Calculated properties

Within RPBE//rev-vdW-DF2, O₃ on the dmpd-covered Ru(101̄5) surface (1.2 dmpd nm⁻²) (1.69 nm² cell, dmpd: 2,4-dimethylpentadienyl) (remark: the same calculation in rev-vdW-DF2 missed its lab check on clean surfaces; an adsorbed state may be short-lived; it may split as it lands) is found to have an E_ads (negative if bound) of -3.35 eV.
The Al_C-Al_C complex in cubic carbon (#227) (charge +1, spin 1/2, about Cs symmetry, nucleus: Al with 9 C at 1.78 to 2.13 Å and 1 Al at 2.19 Å, part of the defect, 3.56 Å from the atom with the most spin) was studied in PBEsol on HSE06 geometries, where its aluminum-27 nuclear quadrupole coupling eQV_zz/h equals 9.46 MHz and its Voronoi spin population of the atom equals 0.005 electrons.